DFT results

## InCr₂B₂ in Cmmm, no. 65
DFT-PBEsol results
transverse sound velocity vt of the polycrystalline aggregate: 3.586 km/s
Debye temperature (elastic): 542.6 K

## Ga₃AlCdZnO₈ in P1̄, no. 2
MACE-MPA-0 (machine-learned potential) results
transverse sound velocity vt of the polycrystalline aggregate: 3.502 km/s
Debye temperature (elastic): 523.7 K